Simulation summary

AgZnBi (Cmcm, orthorhombic) by r²SCAN+rVV10 → mass per unit volume 9.511 g cm⁻³, nearest-neighbor distance averaged over all atoms 2.778 Å, unit cell dimension a 3.268 Å, cell length b 19.48 Å, c 4.194 Å, Ag-site bond length averaged over the 12 nearest neighbours 2.887 Å
C₃HClS₃ (P2₁/c, monoclinic) by rVV10 (remark: doubtful) → directional harmonic mean hole mass ⟨1/m_h*⟩⁻¹ 2.339 m_0
WPt5 (P4/mmm) by PBEsol → K_0 293 GPa
AuMnS₂ (C2/c, monoclinic) by MACE-MPA-0 (machine-learned potential) → VRH shear modulus G 21.43 GPa, E_VRH 51.68 GPa, ν_VRH 0.206, longitudinal wave speed c_L in a polycrystal 2.911 km s⁻¹, S-wave velocity of the polycrystalline material 1.772 km s⁻¹, elastic Debye temperature θ_D 217.5 K
Ta₂V₂Cr₇FeMo₄ (I4̄2m, tetragonal) by SevenNet-l3i5 (machine-learned potential) → second-order elastic constant C44 56.67 GPa, ν_VRH 0.406, longitudinal wave speed c_L in a polycrystal 5.794 km s⁻¹, S-wave velocity of the polycrystalline material 2.300 km s⁻¹, elastic Debye temperature θ_D 324.2 K
Cu₃Bi (P6₃/mmc, hexagonal) by r²SCAN → enthalpy of formation 0.19 eV/atom
Ti₅WRu₄ (P4/mmm, tetragonal), at 4 GPa by r²SCAN → volume change -1.712 %
Mg₃HfTi₂Ag₆ (Cmmm, orthorhombic), +2% uniaxial strain along [100], other dimensions held by r²SCAN → DOS near E_F (about ±0.4 eV) 0.575 states/eV per atom, spin polarization ratio near the Fermi energy 18.35 %, largest atomic spin magnetic moment 1.124 μ_B, E(ε) − E(0) 2.755 meV/atom, uniaxial tensile stress (negative in compression) 2.434 GPa
ZnGeAs₂ (P4̄m2, tetragonal) by HSE06 (remark: doubtful) → theoretical smallest direct gap 0.321 eV; vs experimental value: ZnGeAs2 (chalcopyrite, I-42d): band gap = 1.15 eV (at Γ)
La2MnPt3As4 (P-4m2), spins ferromagnetic by WC → DOS near E_F (about ±0.4 eV) 0.463 states/eV per atom, spin polarization ratio near the Fermi energy -27.40 %, largest atomic spin magnetic moment 3.696 μ_B
Se2F (C2/m) by HSE06+D3(BJ) → theoretical bandgap energy 0.81 eV
Li₂InMnSe₄ (P2/m, monoclinic) by r²SCAN → In-site bond length averaged over the 6 nearest neighbours 2.732 Å
Cd4HgSTe4 (Cm) by SOGGA11 (remark: doubtful: it includes the strain energy of another functional's geometry) → enthalpy of formation -0.43 eV/atom
CaGeP2O8 (C2/c) by LDA → theoretical bandgap energy 4.27 eV
KGaSiS₄ (I4̄, tetragonal) by BEEF-vdW → enthalpy of formation -0.94 eV/atom
Tl2LiMnH6 (P-3m1) by PBEsol → atomic volume 11.6 Å3/atom
MnMo₅ (Cmmm, orthorhombic) by PET-OMat-S (machine-learned potential) (remark: not the ground state) → K_0 218 GPa
URhSn5 (P4/mmm) by PBEsol → mass per unit volume 9.782 g cm⁻³, nearest-neighbor distance averaged over all atoms 2.884 Å, unit cell dimension a 4.559 Å, c 7.632 Å, average distance from the Sn site to its first coordination shell 3.145 Å
Rb₃PoF (Pm3̄m, cubic) by LDA → electron effective mass 0.18 m_0
CrSO₄ (C2/c, monoclinic) by PBEsol+SOC → magnetic moment per atom 0.67 Bohr magnetons per atom
PbSn₂Mg₂Te₅ (I4mm, tetragonal) by PBEsol → theoretical bandgap energy 0.29 eV
NaBiS2 (R3m), R3m order with 55% unlike pairs by HSE06 → enthalpy of formation -0.71 eV/atom
Fe7Ru (Fm-3m) by OFR2 → magnetic moment per atom 2.41 Bohr magnetons per atom
Co₁₀CuRu (Cm, monoclinic) by PET-OMat-S (machine-learned potential) → VRH shear modulus G 86.03 GPa, E_VRH 220.1 GPa, ν_VRH 0.279, longitudinal wave speed c_L in a polycrystal 5.480 km s⁻¹, S-wave velocity of the polycrystalline material 3.033 km s⁻¹, elastic Debye temperature θ_D 450.2 K